Calculated properties

compound	symmetry	system	functional	result
cubic Al$_3$InP$_4$	P$\bar{4}$3m	-	HSE06	valence-band N$_v$*K* at the HSE06 level 3.0; HSE06 hole effective mass along the lightest direction 0.74 m_e; HSE06 hole effective mass along the heaviest direction 0.74 m_e; smallest HSE06 direct gap between the top two valence bands near the band edge 0.00 eV; assured HSE06 complexity factor for holes 3.0; assured DOS mass m$_d$* for holes from HSE06 1.55 m_e
ZnTi2O4	R3m	(11-20) surface	r2SCAN	surface energy σ 1.20 J m-2